Simulation summary

Q: What does r2SCAN meta-GGA give for an ordered substitutional alloy with As occupying 1/32 of the Si sites in Si [Fd-3m] (charge-neutral Si31As cell with I-43m symmetry, under [111] uniaxial tensile stress, remaining stresses zero) (remark: run without spin, though a magnetic state lies lower at the highest stress)?
A: The E_strain at tensile strain ε = 1% is 1.0 meV/atom, the E_strain at tensile strain ε = 2.5% is 6.1 meV/atom, the E_strain at tensile strain ε = 5% is 25.0 meV/atom, the E_strain at tensile strain ε = 7.5% is 56.1 meV/atom, the E_strain at tensile strain ε = 10% is 98.0 meV/atom and the E_strain at tensile strain ε = 12.5% is 147.9 meV/atom.

Q: What does r2SCAN meta-GGA give for hexagonal AlN [P6_3mc] (wurtzite phase, strained uniaxially along the (11-20) normal, zero transverse strain)?
A: The E_strain at tensile strain ε = 1.2% is 1.8 meV/atom, the E_strain at tensile strain ε = 3% is 11.3 meV/atom, the E_strain at tensile strain ε = 6% is 43.5 meV/atom, the E_strain at tensile strain ε = 9% is 93.5 meV/atom, the E_strain at tensile strain ε = 12% is 158.4 meV/atom and the E_strain at tensile strain ε = 15% is 235.4 meV/atom.

Task: estimate the r2SCAN meta-GGA result for hexagonal SiC [P6_3mc] (4H, strained along the (0001) normal, no Poisson relaxation).
Answer: E_strain at tensile strain ε = 16.5% 347.5 meV/atom and E_strain at tensile strain ε = 18% 391.9 meV/atom

Q: What does r2SCAN meta-GGA give for hexagonal Si3N4 [P6_3/m] (β-Si3N4 type, strained along the (0001) normal, no transverse cell relaxation)?
A: The E_strain at tensile strain ε = 36% is 1143.1 meV/atom.